Calculated properties

We ran GGA-PBEsol on Ag2 Cu1 In1 (P4/mmm) and found that its electronic density of states near the Fermi level (within about 0.2 eV) is 0.286 states/eV per atom, its Fermi-surface average of vF is 11.64 10⁵ m/s, its Voigt–Reuss–Hill shear modulus is 29.08 GPa, its Hill Young's modulus EH is 80.27 GPa, its elastic tensor component C11 is 129.7 GPa and its elastic tensor component C12 is 113.4 GPa. We ran SevenNet-0 (machine-learned potential) on Na2 O6 Si1 Te1 (R3) and found that its bulk modulus is 87 GPa. We ran GGA-PBEsol on K4CdBi2 (R-3m) and found that its frequency of the lowest Γ-point optical mode (negative values denote imaginary frequencies) is 19.38 cm^-1. When Bi1 In1 S3 (C2/m) is calculated with r2SCAN+D3(BJ), the conduction-band effective mass is 0.41 m_e. When Cd1 Ga1 S1 Sb1 (R3m) (-0.8% biaxial strain in the (11-20) plane) is calculated with PET-MAD-S 1.6 (machine-learned potential), the strain-induced change in total energy is 1.040 meV atom⁻¹ and the half-trace of the in-plane stress tensor (compression negative) is -0.791 GPa. We ran GGA-PBEsol on ordered Ge0.5Si0.5S2 (I-4) and found that its conduction-band effective mass is 0.78 m_e. When SnSTe (C2/m) (-0.8% biaxial strain in the (100) plane) is calculated with rVV10, the calculated bandgap is 0.00 eV. We ran r²SCAN on ScAl2N3 (P-6m2) (+0.75% uniaxial strain along [1-100]) and found that its frequency of the lowest Γ-point optical mode (negative values denote imaginary frequencies) is 145.3 cm^-1. We ran GGA-PBEsol on Ta4ZnC2S (P-6m2) and found that its E_f is -0.63 eV atom⁻¹. When Al1 Cu1 Hf1 Ni1 (F-43m) is calculated with DFT-LDA, the electronic density of states near the Fermi level (within about 0.2 eV) is 0.418 states/eV per atom and the Fermi-surface average of vF is 4.257 10⁵ m/s. We ran HSE on Ca1 Te3 Y2 (P-3m1) and found that its cell volume per atom is 30.0 Å³/atom. When Mg1 Mn4 Sn1 (F-43m) is calculated with HSE, the electronic density of states near the Fermi level (within about 0.2 eV) is 0.719 states/eV per atom. When Cd2 S1 Se4 Zn3 (R3m) (-3% biaxial strain in the (11-20) plane) is calculated with HISS, the cell volume per atom is 23.5 Å³/atom. When ordered Mg0.4Cd0.6S (Imm2) (+2% biaxial strain in the (100) plane, other dimensions held) is calculated with GGA-PBEsol, the strain-induced change in total energy is 7.628 meV atom⁻¹ and the half-trace of the in-plane stress tensor (compression negative) is 2.471 GPa. When Ti2CO (I41/amd) is calculated with HSE, the frequency of the lowest Γ-point optical mode (negative values denote imaginary frequencies) is 237.2 cm^-1. When MgBiSbF12 (P1) (+1.5% biaxial strain in the (001) plane) is calculated with r2SCAN+D3(BJ), the cell volume per atom is 13.5 Å³/atom. When Au7 Rh1 Ti4 (C2/m) is calculated with r²SCAN, the Rh–neighbour distance averaged over the 12 closest atoms is 2.854 Å and the Au–neighbour distance averaged over the 12 closest atoms is 2.876 Å. We ran vdW-DF on MgAg2TiSe4 (I-4) and found that its E_f is -0.79 eV atom⁻¹. When Ga2 In1 N4 Sc1 (P3m1) (at 4.5 GPa) is calculated with BEEF-vdW, the calculated bandgap is 1.16 eV. When Ga2 Ni1 Y1 (R-3m) is calculated with HSE, the electronic density of states near the Fermi level (within about 0.2 eV) is 0.389 states/eV per atom and the Fermi-surface average of vF is 5.881 10⁵ m/s. When Ag1 Cu2 Ni9 (C2/m) is calculated with PBEsol+SOC, the net magnetic moment μ is 0.41 μB/atom. We ran r²SCAN on Ag1 In1 Se5 Zn3 (P1) (on the lattice of AgZn3InS5) (remark: doubtful: a control may not isolate what it is meant to, or may not be quite as described) and found that its calculated bandgap is 1.59 eV. When Ti2V (P-3m1) is calculated with HSE, the calculated bandgap is 0.00 eV. When vacancy-ordered double perovskite Rb2SeBr6 is calculated with DFT-LDA, the E_f is -1.50 eV atom⁻¹. We ran r2SCAN+rVV10 on Al1 Co1 Ge1 (P4/nmm) and found that its E_f is -0.28 eV atom⁻¹. When MgHfZn (P4/nmm) is calculated with HSE, the electronic density of states near the Fermi level (within about 0.2 eV) is 0.460 states/eV per atom. When Ge5 S1 Se3 Te1 (R3m) (+1% biaxial strain in the (0001) plane) is calculated with r²SCAN, the lattice parameter a is 3.986 Å, the cell length c is 52.59 Å, the ρ is 5.232 g cm⁻³, the mean NN distance is 2.657 Å, the minimum first-shell distance around Te is 2.771 Å and the longest Te bond length in the first coordination shell is 3.258 Å. We ran HSE on As1 Ga1 S1 Zn1 (R3m) and found that its calculated bandgap is 1.89 eV. When P1 Ta1 (Cmcm) is calculated with r2SCAN+SOC, the electronic density of states near the Fermi level (within about 0.2 eV) is 0.394 states/eV per atom and the Fermi-surface average of vF is 5.345 10⁵ m/s. We ran rSCAN on CdHfF6 (Fm-3m) (at 16 GPa) and found that its cell volume per atom is 16.2 Å³/atom. We ran r²SCAN on Ag2 F5 Sc1 (Immm) (remark: doubtful) and found that its reciprocal of the direction-averaged inverse hole effective mass is 2.971 m_e. We ran r²SCAN on Ge1 Te4 Ti1 (P21212) and found that its electronic density of states near the Fermi level (within about 0.4 eV) is 0.544 states/eV per atom and its maximum zone-centre vibrational frequency of the computational cell is 247.0 cm^-1.